When a Si vacancy near the interface of pseudomorphic Si₀.₅Ge₀.₅ on Si(001) (d = 2.0 Å into Si from interface 1, 4 bonded Si neighbours) is calculated with HISS (remark: one site in one model; one charge is only metastable; a nearby site is lower; a lower state of another sort isn't counted; the same calculation in HSE06 missed its lab check), the thermodynamic charge-state transition energy (+2/+1) from the valence band top of Si₀.₅Ge₀.₅ is -0.37 eV and the thermodynamic charge-state transition energy (+1/0) from the valence band top of Si₀.₅Ge₀.₅ is -0.05 eV. When an O atom (bonded to 2 In and 2 Zn at 1.98 to 2.18 Å) in amorphous In-Ga-Zn oxide (In:Ga:Zn = 5:1:6) (defect-free, quenched sample 3) is calculated with r2SCAN (remark: such values missed their lab check; a learned potential made the glass), the C_Q (e²qQ/h) of ¹⁷O is 4.20 MHz and the electric-field-gradient (EFG) asymmetry η is 0.25. When the initial uptake of tricarbonyl(trimethylenemethane)ruthenium after the inhibitor pyridine (100 Pa; a full layer wherever it stays) on bare TiN(100) versus amorphous SiO₂ with 4.1 OH per nm² (precursor pressure at the surface 10 Pa) is calculated with transition-state theory on r2SCAN+rVV10 (no better than guessing on published processes) (remark: this method missed its lab check on sticking probabilities; first steps on ideal surfaces, not a film's selectivity; one patch of a glass that a learned potential made; the limits are for a further step that takes 1 s or no time; the reference surface relaxed to a lower form; the slab has a lower form; this approach missed its lab check on selectivity; uptake on TiN(100) is rough), the lower bound of log10 of the TiN(100)-to-SiO₂ uptake-rate ratio at 150 °C is -22.5, the lower bound of log10 of the TiN(100)-to-SiO₂ uptake-rate ratio at 250 °C is -20.5, the lower bound of log10 of the TiN(100)-to-SiO₂ uptake-rate ratio at 350 °C is -19.1, the upper bound of the log10 uptake-rate ratio of TiN(100) to SiO₂ at 150 °C is -15.9, the upper bound of the log10 uptake-rate ratio of TiN(100) to SiO₂ at 250 °C is -11.5 and the upper bound of the log10 uptake-rate ratio of TiN(100) to SiO₂ at 350 °C is -7.7. We ran transition-state theory on r2SCAN+rVV10 (no better than guessing on published processes) on the initial uptake of HfCl4 after the inhibitor (dimethylamino)trimethylsilane (100 Pa; a layer with a one-molecule gap in each cell wherever it stays) on bare Cu(111) versus amorphous SiO2 with 4.1 OH per nm² (precursor at 10 Pa) (remark: this method missed its lab check on sticking probabilities; first steps on ideal surfaces, not a film's selectivity; one patch of a glass that a learned potential made; the limits are for a further step that takes 1 s or no time; the slab has a lower form; this approach missed its lab check on selectivity; uptake on SiO2 may be too high) and found that its log10 uptake-rate ratio, Cu(111) over SiO₂, at 150 °C (lower bound) is -1.5, its log10 uptake-rate ratio, Cu(111) over SiO₂, at 250 °C (lower bound) is -3.5, its upper limit of log10 of the uptake rate on Cu(111) over that on SiO₂ at 150 °C is 1.5 and its upper limit of log10 of the uptake rate on Cu(111) over that on SiO₂ at 250 °C is 2.0. We ran ωB97M-V//ωB97X-D3(BJ) on the ionizing collision of an electron with a free GeF₂Cl₂ molecule producing GeFCl₂ + F⁺ + 2e (remark: not checked against measurements) and found that its reaction threshold energy from thermochemistry at 0 K is 22.55 eV. We ran transition-state theory on HSE06-D3(BJ)//r2SCAN+rVV10 on HfCl4 adsorbed on a full inhibitor layer of bis(dimethylamino)dimethylsilane (bound by SiMe2(NMe2)2 + 2 H* → SiC4H13N* + C2H7N; 2.0 per nm²), less one molecule per cell, on amorphous WO3 with 4.1 OH per nm² (a model of tungsten's native oxide) (1.46 nm² cell, gas at 10 Pa) (remark: not checked against measurements; one patch of a glass that a learned potential made; with estimated vibrations) and found that its log10(equilibrium coverage) of the molecularly adsorbed species at 250 °C, as a fraction of sites and with reactions neglected is 0.0. We ran r2SCAN on r2SCAN+rVV10 geometries on a surface O atom (bonded to 2 Al, and to C of the adsorbate; 0.1 Å above the adsorbate-free surface's top heavy atom) beside intact adsorbed hexafluorobutadiene on bare alpha-Al₂O₃ (0001) (adsorbate coverage of 0.73 per nm²) and found that its initial-state Bader charge of O (no core hole) is -1.41 e and its Bader charge on O in the core-hole state, including the charge of the hole is -0.83 e. We ran DD-PBE0 on HSE06 geometries on a tantalum interstitial defect in beta-silicon nitride (P6₃/m) (charge 0, spin 1/2, about S6 symmetry, nucleus: Si with 4 N at 1.74 to 1.76 Å, 2.76 Å from the atom with the most spin, mean of 6 alike) (remark: the isotropic part lacks core polarization) and found that its isotropic ²⁹Si hyperfine parameter A_iso is 3.52 MHz and its ²⁹Si dipolar hyperfine coupling T (A∥ = a_iso + 2T) is 0.50 MHz.